According to DFT (r2SCAN), Mn2IrPt (P4/mmm) has a cell volume per atom of 14 A^3/atom.
According to DFT (r2SCAN), Co3Ni4Ge (R-3m) has a net spin moment of 0.9 Bohr magnetons per atom.
At the r2SCAN+DMFT at 600 K level, Ag2Cu3O6 (P-1) shows a spectral weight on magnetic ions normalised to the total at the poorer edge of the DMFT energy gap, assigned 0 if there is no gap or a broad band sets it of 0.00 %.
According to DFT (r2SCAN), SrAu5Al2As (P1) has a net spin moment of 0.0 Bohr magnetons per atom.
At the PBEsol+DMFT at 600 K, paramagnetic level, SnV2O6 (P-31m) shows a correlation-induced mass enhancement calculated with DMFT of 2.30, a linear specific-heat coefficient γ (DMFT, per f.u.) of 55.7 mJ/(mol K²), a largest unscreened (instantaneous) local moment along one axis within DMFT of 1.56 μ_B, a max. long-lived local moment m_z (DMFT, PM phase) of 0.71 μ_B and a DMFT-calculated electronic gap of the paramagnet of 0.0 eV.
At the DFT (r2SCAN) level, Sc2NbO5 (Pnnm) shows a ρ_calc of 4.19 g/cm^3, a decomposition energy ΔE_d (compound minus competing phases) of 76 meV per atom and a cohesive energy per atom of 6.99 eV per atom.
At the DFT (r2SCAN) level, NaLi4Sc6Cr3O6(CO3)10 (P-1) shows a formation energy per atom of -2.3 eV per atom.
According to DFT (r2SCAN), ZnGaPS (R3m) has a ρ_calc of 4.12 g/cm^3, a decomposition energy ΔE_d (compound minus competing phases) of 25 meV per atom and a cohesive energy per atom of 3.39 eV per atom.